First-principles data

According to strained cells' stresses (r²SCAN+rVV10), GaAsSe4 in I-4 (temperature: 900, bands: hse06, carriers: electrons, doping: 19) has a longitudinal modulus, as AMSET was given it of 42 GPa.
According to strained cells' stresses (r²SCAN+rVV10), BaCu2GeTe4 in P3121, no. 152 (temperature: 600, bands: hse06, carriers: electrons, doping: 19) has a longitudinal modulus, as AMSET was given it of 68 GPa.
At the strained cells' stresses (r²SCAN+rVV10) level, Tl4Si2Te5Se in P-1, no. 2 shows a longitudinal modulus, as AMSET was given it of 32 GPa.
At the strained cells' stresses (r²SCAN) level, Hg2As3P in P21, no. 4 shows a longitudinal modulus, as AMSET was given it of 78 GPa.
According to strained cells' stresses (r²SCAN+U+rVV10), CuTeCl5 in P4/n, no. 85 (temperature: 300, bands: hse06, carriers: electrons, doping: 19) has a longitudinal modulus, as AMSET was given it of 31 GPa.
At the strained cells' stresses (r²SCAN) level, CuHgZnInTe4 in I-4, no. 82 (temperature: 900, bands: hse06, carriers: holes, doping: 19) shows a longitudinal modulus, as AMSET was given it of 74 GPa.
According to strained cells' stresses (r²SCAN), Ag2GaBO4 in I-4, no. 82 has a longitudinal modulus, as AMSET was given it of 198 GPa.
At the strained cells' stresses (r²SCAN+rVV10) level, orthorhombic antiperovskite Ba3SiO (temperature: 600, bands: hse06, carriers: electrons, doping: 19) shows a longitudinal modulus, as AMSET was given it of 74 GPa.
According to strained cells' stresses (r²SCAN), FeAs2 in Pnnm has a longitudinal modulus, as AMSET was given it of 319 GPa.
At the strained cells' stresses (r²SCAN+rVV10) level, alpha-molybdenum(IV) telluride (temperature: 600, bands: hse06, carriers: holes, doping: 19) shows a longitudinal modulus, as AMSET was given it of 79 GPa.
At the strained cells' stresses (r²SCAN+rVV10) level, Si2TeS in P21, no. 4 (temperature: 900, bands: hse06, carriers: holes, doping: 19) shows a longitudinal modulus, as AMSET was given it of 52 GPa.
At the strained cells' stresses (r²SCAN) level, LiMoO2 in P-1, no. 2 (temperature: 900, bands: hse06, carriers: electrons, doping: 19) shows a longitudinal modulus, as AMSET was given it of 304 GPa.